Compound; Symmetry; Case; Functional; Result
In3AlAs4; P-43m; Cd on Al's site, an ordered alloy; r²SCAN+rVV10; Bader charge of the Cd atom (defect charge -1) 0.54 e
ordered Mg0.125Zn0.875Se; F-43m, cubic; Cd substitutional on Zn, an ordered alloy, on the 4b site with 4 Se neighbours at a mean 2.47 Å; r²SCAN; Bader charge of the Cd atom (defect charge 0) 0.80 e